Na4SiO4 (space group P-1)
functional: DFT-r2SCAN
net moment: 0.00 μB per atom

Ca12Bi7InGe12O48 (space group R-3, rhombohedral)
functional: r2SCANh
net moment: 0.00 μB per atom